First-principles data

crystal & symmetry & theory & result \\
\hline
SrPdAu$_4$ & P$\bar{6}$m2 & DFT (PBEsol) & basal-plane ρλ 19.98 10⁻¹⁶ Ω m²; c-axis resistivity scaling figure of merit (ρ$_{0λ}$) 16.34 10⁻¹⁶ Ω m²; Poisson's ratio (Voigt–Reuss–Hill average) 0.334; longitudinal wave speed c$_L$ in a polycrystal 3.637 km s⁻¹; shear sound speed (polycrystalline) 1.817 km s⁻¹; elastic Debye temperature θ$_D$ 223.1 K \\
NbS & P-6m2 & DFT (PBEsol) & basal-plane ρλ 9.358 10⁻¹⁶ Ω m²; c-axis resistivity scaling figure of merit (ρ$_{0λ}$) 6.124 10⁻¹⁶ Ω m²; total energy with respect to the NiAs structure type 18.40 meV atom⁻¹ \\